Simulation summary

| compound | system | theory | remark | result |
|---|---|---|---|---|
| reaction Ru(CH3)Cl3* + H* → RuCl3* + CH4* on the Ru(0001) surface | - | r2SCAN+rVV10//rev-vdW-DF2 | this method puts whole depositions too far uphill | energy of reaction with all species adsorbed separately 0.83 eV |
| Mo(110) bearing 5.4 terrace Cl per nm² | etch step *MoOCl3 + *Cl → MoOCl4(g) (the Mo is an adatom, and takes Cl from the terrace), A = 1.12 nm² per surface cell | r2SCAN+rVV10 | not checked against measurements | ΔE_rxn (to separated products) 6.34 eV; energy change of the surface reaction up to the adsorbed products, without desorption 0.82 eV; desorption energy of the gaseous reaction product 5.52 eV; reaction energy to the adsorbed product in its most stable configuration found 0.36 eV; desorption energy of the gaseous product from its lowest adsorbed form found 5.99 eV |
| methylated amorphous SiO2 with 2.8 Si-CH3/nm² and 1.4 OH/nm² (model of SiOCH) | reaction PhCOOH → C7H5O2* + H* (by O-H scission, opening one of the surface's Si-O bonds; PhCOOH = benzoic acid), slab cell with a surface area of 1.45 nm² | rev-vdW-DF2//r2SCAN+rVV10 | not checked against measurements; one patch of a glass that a learned potential made; the slab may have a lower form | E(adsorbed products) − E(separated reactants) 0.04 eV |
| the reaction CH2C(O)O* → CHC(O)O* + H* on Ir(211) | - | r2SCAN+rVV10//rev-vdW-DF2 | not checked against measurements | energy of reaction with all species adsorbed separately -0.29 eV |
| Rh(111) bearing 4.0 terrace F per nm² | etch step *RhF + *F → RhF2(g) (the Rh is an adatom, and takes F from the terrace), A = 0.99 nm² per surface cell | RPBE//r2SCAN+rVV10 | not checked against measurements; its electronic state is in doubt; r2SCAN+rVV10's magnetism here may be an artefact; the open-shell product is less sure | ΔE_rxn (to separated products) 1.76 eV; desorption energy of the gaseous reaction product 1.94 eV; desorption energy of the gaseous product from its lowest adsorbed form found 2.06 eV |